When Si$_{2}$H$_{6}$ fragmentation from the adsorbed state to give 2 SiH$_{3}$* on Si-terminated, (210)-oriented HfSi (cell edges b < c < a) is calculated with RPBE//rev-vdW-DF2 (remark: an adsorbate has partly split), the activation barrier from the adsorbed reactant is 0.60 eV.
When gaseous COBr2 (name: carbonyl bromide) is calculated with G0W0@ωB97X-D3(BJ)//ωB97X-D3(BJ) (remark: not checked against measurements), the binding energy of occupied level 10 (counted from the highest, with levels of like energy grouped) is 25.4 eV, the binding energy of occupied level 11 (counted from the highest, with levels of like energy grouped) is 26.4 eV and the binding energy of occupied level 12 (counted from the highest, with levels of like energy grouped) is 34.3 eV.
We ran r²SCAN+rVV10 on a surface Zr atom (bonded to 6 O, and to 2 Br of the adsorbate; 1.3 Å below the adsorbate-free surface's top heavy atom) beside reacted Br2 (split into Br (on Zr) and Br (on O and Zr)) on clean m-ZrO$_{2}$($\bar{1}$11) (surface coverage 0.75 nm⁻²) (remark: other products may be lower) and found that its shortest bond length Zr-O is 2.11 Å, its longest bond length Zr-O is 2.25 Å, its shortest bond length Zr-Br (to the adsorbate) is 2.85 Å and its longest bond length Zr-Br (to the adsorbate) is 3.03 Å.
When dissociation of adsorbed SiCl$_{3}$ into SiCl$_{2}$* and Cl* on Ni-terminated δ-Ni$_{2}$Si(100) (lattice parameters b < a < c) bearing 13.4 Si atoms per nm² (surface cell area 1.05 nm²) is calculated with optB88-vdW//rev-vdW-DF2 (remark: the same calculation in rev-vdW-DF2 missed its lab check on clean surfaces' barriers; the barrier may be too high, as the path starts above the reactants' lowest state; the saddle has no imaginary mode on a rigid slab; the surface itself rearranges), the energy of the transition state less that on the clean surface, both relative to the gas is 0.69 eV.
When a surface Hf atom (bonded to 6 O, and to Co of the adsorbate; 1.1 Å below the adsorbate-free surface's top heavy atom) beside intact adsorbed CoCp(CO)2 on clean m-HfO$_{2}$($\bar{1}$11) (surface coverage 0.76 nm⁻²) is calculated with r²SCAN on r²SCAN+rVV10 geometries (remark: less sure, as electrons probably drifted into a level that the hole pulls down), the Bader charge of Hf (with the core hole, counting its charge) is 2.67 e.
When the process MgH(NiPr$_{2}$)(g) + e⁻ → Mg(NiPr$_{2}$)(g) + H⁺(g) + 2e⁻ is calculated with ωB97M-V//ωB97X-D3(BJ) (remark: not checked against measurements), the thermochemical threshold energy at 0 K is 16.61 eV.
When the vapor-phase ligand metathesis of MoH$_{3}$Cl$_{2}$ with AlH$_{3}$ giving MoH$_{4}$Cl and AlH$_{2}$Cl is calculated with PW6B95-D3(BJ)//ωB97X-D3(BJ) (remark: not checked against measurements), the reaction enthalpy at 298 K is -5.5 kJ/mol.
We ran RPBE at r²SCAN's lattice on Mg on Si's site in 4H-SiC [P63mc] (4H polytype, charge +1, C3v symmetry, local vibrational mode: the highest of 3, mostly of atoms other than the defect's Mg, 2-fold degenerate, in a phonon gap) (remark: its lab check passed, but had no case like this) and found that its harmonic wavenumber is 658 cm-1.